crystal	symmetry	system	theory	HSE06 Curie temperature by total-energy mapping [K]	experimental value
Ni<sub>2</sub>V<sub>4</sub>O<sub>9</sub>	Cc	transition: Curie	HSE06 fit to orders, Monte Carlo	71	-
NiPdF6	R-3	-	HSE06 fit to orders, Monte Carlo	8	Curie temperature 6 K
inverse spinel NiFe2O4	Imma	transition: Curie	HSE06 fit to orders, Monte Carlo	675	NiFe2O4 (inverse spinel, Fd-3m): Curie temperature 865 K